| formula | space group | case | functional | electron affinity (EA) [eV] | measured |
|---|---|---|---|---|---|
| ordered Cd₀.₅Hg₀.₅S₀.₅Se₀.₅ | R3m | (112̄0) facet, 6.4 Å film | DFT-PBEsol | 4.5 | - |
| ordered Sc₀.₈In₀.₂N | I4/mmm | (110) facet, 4.5 Å film | DFT-PBEsol | 2.7 | - |
| aluminum nitride (AlN) | - | (112̄0) facet, 9.4 Å film | HSE03 | 2.6 | AlN (wurtzite, P63mc): electron affinity 1.9 eV (298 K) |
| orthorhombic tridymite (SiO2) | C2221 | (110) surface, 4.4 Å film | DFT-PBE | 3.0 | SiO2 (amorphous): electron affinity 0.9 eV (300 K, approximate) |